ferroelectric Pca2_1 ZrO₂(001) film sandwiched between Ti-terminated TiN(111) electrodes under short-circuit conditions, 8 cation planes thick, rock-salt TiN strained to fit the film, abrupt single-domain model, polarization counted from cubic fluorite, with 1/2 H added for each outermost cation at its top interface, polarized away from the top interface, at the interface that the polarization points away from by r2SCAN+rVV10 (remark: not checked against measurements) → largest outward offset of the film's O from its terminal cation layer 1.63 Å